DFT (PBEsol) gives the (0001) surface of Pt8Ag (P-31m) (13.6 Å film) a surface energy of 1.75 J m-2. hybrid DFT (HSE06) gives Ni₃Ag₃TeO₈ (C2/m) (remark: doubtful: the average over energy may be far from the value at the Fermi level itself, and can even change the other way) a spin polarisation in the vicinity of the Fermi level of 97.24 %.